{"formula": "Al2STe2", "sg": "Imm2, orthorhombic", "xc": "r2SCAN meta-GGA", "ΔEf [eV per atom]": -0.76}
{"formula": "Ti2Hg", "sg": "I4/mmm", "xc": "OFR2", "ΔEf [eV per atom]": -0.11}
{"formula": "In4AlSb5", "sg": "Imm2, orthorhombic", "xc": "PET-OMAD-S (machine-learned potential)", "ΔEf [eV per atom]": -0.08}
{"formula": "Nb6CN5", "sg": "P-3m1, trigonal", "xc": "r2SCAN+SOC", "ΔEf [eV per atom]": -1.05}
{"formula": "HgIn4Bi4Se", "sg": "R3m", "xc": "rVV10", "remark": "doubtful: it includes the strain energy of another functional's geometry", "ΔEf [eV per atom]": 0.03}
{"formula": "lithium indium ditelluride (LiInTe2)", "sg": "P-3m1, trigonal", "xc": "DFT-LDA", "ΔEf [eV per atom]": -0.54}
{"formula": "CaCo2SiSb", "sg": "I4mm, tetragonal", "xc": "DFT-LDA", "remark": "doubtful: it includes the strain energy of another functional's geometry", "ΔEf [eV per atom]": -0.46}
{"formula": "LaPd2Au", "sg": "R-3m, rhombohedral", "xc": "r2SCAN meta-GGA", "ΔEf [eV per atom]": -0.74}